tetragonal Cu2BeSiTe4 (space group I-42m, No. 121) / DFT-r2SCAN / enthalpy of formation -0.18 eV/atom
monoclinic AgAu3Sc2In2O8 (space group C2/m, No. 12) / DFT-r2SCAN / enthalpy of formation -1.82 eV/atom
monoclinic FeAlV2O8 (space group C2/m, No. 12) / r2SCAN+U / enthalpy of formation -2.42 eV/atom
monoclinic Zn12As7Te2 (space group C2/m, No. 12) / DFT-PBEsol / enthalpy of formation -0.13 eV/atom
Y(BF4)3 (space group R3c) / DFT-r2SCAN / enthalpy of formation -3.39 eV/atom
monoclinic Ba5Sr3Ca8Si8 (space group Pm, No. 6) / r2SCAN+rVV10 / enthalpy of formation -0.55 eV/atom
rhombohedral Ag16UHfTa14O48 (space group R3, No. 146) / r2SCANh / enthalpy of formation -2.28 eV/atom
monoclinic K2Ba(O2)2 (space group C2/m, No. 12) / DFT-HSE06 / enthalpy of formation -1.39 eV/atom
monoclinic Li3Mo4O8 (space group P2, No. 3) / r2SCAN+U / enthalpy of formation -2.00 eV/atom
tetragonal NaLiMg2Sb2O8 (space group I-4, No. 82) / DFT-r2SCAN / enthalpy of formation -2.10 eV/atom
tetragonal MgSi5P2 (space group P-4m2, No. 115) / DFT-r2SCAN / enthalpy of formation -0.20 eV/atom
Mo3Se2S20 (space group P1) / r2SCAN+rVV10 / enthalpy of formation -0.33 eV/atom
triclinic Li3Cu3Zn2Al6SeS13 (space group P1, No. 1) / DFT-HSE06 / enthalpy of formation -1.16 eV/atom
Ag2Cu2MgCdSi2Te8 (space group P1) / r2SCAN+rVV10 / enthalpy of formation -0.26 eV/atom
monoclinic Rb2HfTe3 (space group P21/c, No. 14) / r2SCAN+rVV10 / enthalpy of formation -1.18 eV/atom
Ag5CuB10O18 (space group P21) / DFT-r2SCAN / enthalpy of formation -1.95 eV/atom